Calculated properties

Q: What does rev-vdW-DF2//r2SCAN+rVV10 give for the etch step (*Si)GeHF2 + HCl(g) → *SiH + GeHClF2(g) (HCl breaking the last Ge-Si back bond) on hydrogen-terminated silicon (111) with one Si-H bond per top-layer atom (periodic slab with a lateral area of 1.15 nm²) (remark: r2SCAN+rVV10 missed its lab check on barriers)?
A: The activation energy from the adsorbed state is 1.63 eV, the ΔE‡ measured from the separated reactants is 1.36 eV and the reverse activation energy relative to the adsorbed products is 1.63 eV.